Computed values

Q: What does ωB97M-V//r2SCAN+rVV10 give for the reaction Cl* + H* → HCl(g) (recombinative desorption) at neighbouring atoms of two dimers in one row (Si-Cl and Si-H) on otherwise H-covered Si(001)-2×1 under −1.5% in-plane strain (A = 2.29 nm² per surface cell) (remark: not checked against measurements)?
A: The reaction energy with products at infinite separation is 3.54 eV.

Task: estimate the optB88-vdW//rev-vdW-DF2 result for the SiF* ⟶ F* + Si* dissociation on the Si-terminated (10-12) facet of NbSi2 (remark: not checked against measurements).
Answer: ΔEr (each adsorbed species calculated separately) 0.19 eV

Q: What does r2SCAN+rVV10//rev-vdW-DF2 give for the loss of one H atom from adsorbed CH3CCCCH to the Mo(110) surface, leaving CH2CCCCH* and H* (remark: not checked against measurements)?
A: The ΔEr (each adsorbed species calculated separately) is 0.02 eV.

Q: What does r2SCAN+rVV10//rev-vdW-DF2 give for the surface reaction Ru(CH3C(CH2)C(CH2)CH2)(CO)3(ads) → Ru(CO)3(ads) + CH3C(CH2)C(CH2)CH2(ads) on Al-terminated RuAl(100) (remark: this method puts whole depositions too far uphill)?
A: The ΔEr (each adsorbed species calculated separately) is -1.25 eV.

Task: estimate the r2SCAN on r2SCAN+rVV10 geometries result for the reaction Si-O + HF → Si-F + H-O of one molecule with one Si-O bond in compacted SiO2 glass (arithmetic mean across 3 typical bonds) (remark: the same calculation in r2SCAN+rVV10 missed its lab check on reaction energies; the glass is a bond-switching model; at some sites the attacked bond doesn't fully break).
Answer: reaction energy ΔE referenced to the isolated molecule and the bare glass, negative if favorable 0.57 eV

Task: estimate the RPBE//r2SCAN+rVV10 result for the reaction GeH3* → GeH2* + H* (decomposition of an adsorbed fragment; the group's H moves to a surface Si atom that is three or more bonds from its site, and its Ge atom bonds to a surface Si atom that is two bonds from its site) at the two atoms of one dimer (Ge-GeH3 and Ge-H) on Si(001) 2×1 surface without co-adsorbates (A = 2.36 nm² per surface cell) (remark: not checked against measurements; a bare dimer is flat rather than buckled in some state).
Answer: energy of reaction -0.47 eV and reaction energy to the product, at the best site found -0.87 eV

Task: estimate the r2SCAN+rVV10 result for the reaction O-H* + Ru(EtCp)2 → O-Ru(EtCp)* + EtCpH (Ru(EtCp)2 = bis(ethylcyclopentadienyl)ruthenium) at a full inhibitor layer of acetic acid (bound by AcOH + OH* → C2H3O2* + H2O; 5.4 per nm²), less one molecule per cell, on amorphous Al2O3 with 7.2 OH per nm² (1.11 nm² cell) (remark: not checked against measurements; one patch of a glass that a learned potential made; the reference layer relaxed to a lower form; the slab has a lower form).
Answer: reaction energy from the separated reactants to the adsorbed products 1.12 eV and reaction energy from the separated reactants to the separated products 1.91 eV

Q: What does optB88-vdW//rev-vdW-DF2 give for the loss of one H atom from adsorbed CH3CH2C(O)CHCCHC to the Ru(0001) surface, leaving CH3CHC(O)CHCCHC* and H* (remark: not checked against measurements)?
A: The ΔEr (each adsorbed species calculated separately) is -0.16 eV.

Task: estimate the RPBE//rev-vdW-DF2 result for breakdown of SiHCH3 already adsorbed on copper (111) into CH3* and SiH* (remark: not checked against measurements).
Answer: ΔEr (each adsorbed species calculated separately) 1.08 eV

Q: What does rev-vdW-DF2 give for ScBr2* + H* -> ScBr* + HBr* on Al/Sc-terminated Al3Sc (111) (remark: this method puts whole depositions too far uphill)?
A: The ΔEr (each adsorbed species calculated separately) is 2.73 eV.

Q: What does r2SCAN+rVV10//rev-vdW-DF2 give for the reaction Ni(iPr-amd)2* → Ni(CH3CH(CH3)NC(CH3)NC(CH3)CH3)(iPr-amd)* + H* on Al/Ni-terminated NiAl(110) (iPr-amd: N,N'-diisopropylacetamidinate) (remark: this method puts whole depositions too far uphill)?
A: The ΔEr (each adsorbed species calculated separately) is -0.69 eV.

Task: estimate the r2SCAN+rVV10//rev-vdW-DF2 result for Al(CH3CH(CH2)CH3)2Cl* → Al(CH3CH(CH2)CH3)Cl* + CH3CH(CH2)CH3* on the Al-terminated γ-TiAl(110) surface (remark: this method puts whole depositions too far uphill; the slab's lower magnetic state isn't used).
Answer: ΔEr (each adsorbed species calculated separately) -0.01 eV

Q: What does RPBE//rev-vdW-DF2 give for the reaction cyclo[CH2CH2CHCHCH]* → CpH* + H* on Co(0001) (remark: not checked against measurements)?
A: The ΔEr (each adsorbed species calculated separately) is -0.18 eV.

Task: estimate the HSE06-D3(BJ)//r2SCAN+rVV10 result for the reaction H* + H* → H2(g) (recombinative desorption) at the two atoms of one dimer (Si-H and Si-H) on otherwise clean Si(001)-2×1, with one Ga atom in the nearest like top site that isn't bonded to the site (2.36 nm² cell) (remark: not checked against measurements).
Answer: reaction energy with products at infinite separation 2.06 eV, ΔEr to the adsorbed product state, prior to desorption 1.98 eV and desorption energy of the gaseous product 0.09 eV

Q: What does r2SCAN+rVV10//rev-vdW-DF2 give for the reaction Al(CH3)ClI* → AlClI* + CH3* on Al-terminated θ-CuAl2(001) (remark: this method puts whole depositions too far uphill)?
A: The ΔEr (each adsorbed species calculated separately) is 0.22 eV.

Task: estimate the ωB97M-V//r2SCAN+rVV10 result for the reaction Al(CH3)3(g) → Al(CH3)2* + CH3* (dissociative adsorption; Al(CH3)2 goes to the C atom and CH3 to the Si atom) at an atom of a step's edge and a top atom bonded to it (bare C and bare Si) on otherwise hydrogen-terminated 4H-SiC(0001) surface with steps one bilayer high (A = 2.62 nm² per surface cell) (remark: not checked against measurements).
Answer: reaction energy from separated reactants to product -3.66 eV